rutile GeO2, As replacing Ge, charge 0, spin 1/2, about D2h symmetry, nucleus: Ge with 6 O at 1.87 to 1.92 Å, 2.9 Å from the atom with the most spin, mean of 2 alike by DD-PBE0 on HSE06 geometries (remark: this charge is never the stable one; the sign means little, as η is near 1) -> CQ(⁷³Ge) 17.7 MHz
sapphire (Al2O3), C-Ge pair (C_Al–Ge_Al), charge +1, spin 1/2, about C3 symmetry, nucleus: Ge with 6 O at 1.85 to 1.93 Å, part of the defect, 3.6 Å from the atom with the most spin by PBEsol on HSE06 geometries -> CQ(⁷³Ge) -5.66 MHz, Voronoi spin population of the atom 0.000 electrons
C (Fd-3m), Ge on C's site next to O on C's site, charge +1, spin 1/2, about Cs symmetry, nucleus: Ge with 1 O at 1.77 Å and 3 C at 1.77 to 1.78 Å, part of the defect, 2.73 Å from the atom with the most spin by HSE06 -> CQ(⁷³Ge) -155 MHz, EFG asymmetry parameter η 0.05, Voronoi spin population of the atom 0.009 electrons, p-projected spin magnetization within the atom's PAW sphere 0.001 electrons, d contribution to the site's PAW-sphere spin magnetisation 0.002 electrons